Simulation summary

Cd substituting for Ca in CaPtAl2 [R3m] (1 in 8) was studied in r2SCAN+D3(BJ) (remark: doubtful), where its electronic DOS in a window of about ±0.4 eV centered on the Fermi energy equals 0.342 states/eV per atom.

A substitutional Mg impurity at the Sc site (Mg_Sc) in MgCu2-type ScNi2 (1/8 substitution) was studied in DFT (r2SCAN) (remark: doubtful: the average over energy may be far from the value at the Fermi level itself, and can even change the other way), where its electronic DOS in a window of about ±0.4 eV centered on the Fermi energy equals 0.790 states/eV per atom.

A neutral Si-on-Pt antisite (Si_Pt) (10-fold site) in trigonal Ca2Pt6Si3 [P31m] (cell size N_atoms = 33) was studied in hybrid DFT (HSE06), where its electronic DOS in a window of about ±0.4 eV centered on the Fermi energy equals 0.332 states/eV per atom.

trigonal Cr2WMoN4 [P3m1] was studied in HSE12, where its electronic DOS in a window of about ±0.4 eV centered on the Fermi energy equals 0.276 states/eV per atom.

A substitutional Li impurity at the Mo site (Li_Mo) in A15 Mo3Ge [Pm-3n] (1/24 substitution) was studied in WC, where its electronic DOS in a window of about ±0.4 eV centered on the Fermi energy equals 0.512 states/eV per atom.

A neutral Al-on-Se antisite (site 1 of 4) in GaAl4Se7 [Pmn21] (24-atom cell) was studied in HISS, where its electronic DOS in a window of about ±0.4 eV centered on the Fermi energy equals 0.100 states/eV per atom.

A substitutional Na impurity at the Ca site (Na_Ca) in tetragonal CaYSe2 [P4/mmm] (1/8 substitution) was studied in DFT-PBEsol, where its electronic DOS in a window of about ±0.4 eV centered on the Fermi energy equals 0.269 states/eV per atom.

Within MS-PBEl, a substitutional Cd impurity at the In site (Cd_In) in cubic Ti3In [Pm-3n] (1/8 substitution) is found to have an electronic DOS in a window of about ±0.4 eV centered on the Fermi energy of 1.310 states/eV per atom.

Within DFT-PBEsol, a substitutional Ni impurity at the Pt site (Ni_Pt) (5-fold site) in tetragonal SrPt3Ga4 [P4/mmm] (doped with 16.7% nickel) is found to have an electronic DOS in a window of about ±0.4 eV centered on the Fermi energy of 0.463 states/eV per atom.

A substitutional Pd impurity at the Hf site (Pd_Hf) in rock-salt HfC [Fm-3m] (doped with 25% palladium) was studied in DFT-PBEsol, where its electronic DOS in a window of about ±0.4 eV centered on the Fermi energy equals 0.511 states/eV per atom.

Within r2SCAN+rVV10, a neutral Ir vacancy (next to 8 Ir and 5 Si) in Ir3CoSi2 [Pmc21] (24-atom cell) is found to have an electronic DOS in a window of about ±0.4 eV centered on the Fermi energy of 0.529 states/eV per atom, a near-E_F spin polarization of -13.93 %, a total magnetic moment per cell of 6.094 Bohr magnetons and a highest spin magnetic moment among all atomic sites of 1.620 Bohr magnetons.

A neutral Fe vacancy in Ba3ScFe2O9 [P-3m1] (30-atom cell) was studied in r2SCAN+rVV10, where its electronic DOS in a window of about ±0.4 eV centered on the Fermi energy equals 0.233 states/eV per atom, its near-E_F spin polarization equals -81.56 %, its total magnetic moment per cell equals 12 Bohr magnetons and its highest spin magnetic moment among all atomic sites equals 2.402 Bohr magnetons.

hexagonal Y4ZnC2Bi [P-6m2] was studied in hybrid DFT (HSE06), where its electronic DOS in a window of about ±0.4 eV centered on the Fermi energy equals 0.515 states/eV per atom.

Within MVS, a neutral Pt-site vacancy (V_Pt) (next to 1 Nb and 11 Pt) in tetragonal NbPt8 [I4/mmm] (cell size N_atoms = 27) is found to have an electronic DOS in a window of about ±0.4 eV centered on the Fermi energy of 0.718 states/eV per atom.

A substitutional B impurity at the C site (B_C) (9-fold site) in hexagonal TiCrC [P-62m] (1/9 substitution) was studied in DFT-PBEsol (remark: doubtful: the average over energy may be far from the value at the Fermi level itself, and can even change the other way), where its electronic DOS in a window of about ±0.4 eV centered on the Fermi energy equals 0.664 states/eV per atom.

Within DFT (r2SCAN), tetragonal Pd12InSb3 [P4/mmm] is found to have an electronic DOS in a window of about ±0.4 eV centered on the Fermi energy of 0.438 states/eV per atom.